cubic P3 Ti4 [#220], neutral missing P atom, 28-atom cell, P-rich / SevenNet-0 (machine-learned potential) / E_form: 2.69 eV
CdHgSe2 [I-42d], neutral Cd vacancy, 32-atom cell, from the pure elements / PBEsol / E_form: 2.86 eV
orthorhombic Fe3 Ni4 Pd1 [#65] / EAM (force field) / polycrystalline shear wave velocity: 2.339 km/s / Debye temperature derived from elastic moduli: 344.3 K
orthorhombic Bi1 In6 Ni4 Sb1 [#38] / optPBE-vdW (remark: doubtful: it includes the strain energy of another functional's geometry) / enthalpy of formation: -0.05 eV atom⁻¹
monoclinic Hf1 S2 Sn1 Te2 [#10], two-dimensional (2D) nanosheet, 1 layer / r²SCAN+rVV10 / electronic DOS in a window of about ±0.2 eV centered on the Fermi energy: 0.132 states/eV per atom
orthorhombic Al3 Fe1 Si2 [#60], Sb-for-Si substitution, 1 in 8 / r²SCAN+rVV10 / electronic DOS in a window of about ±0.4 eV centered on the Fermi energy: 0.233 states/eV per atom
Ru2 Ta3 W1, (101)-oriented film, about 9 Å thick ({310} on the underlying cubic axes), with Pt for the outermost Ru / HSE03 / electronic DOS in a window of about ±0.2 eV centered on the Fermi energy: 0.625 states/eV per atom
tetragonal Ga2 S4 Sb1 [#87] / PBEsol / atomic volume: 22.5 Å3/atom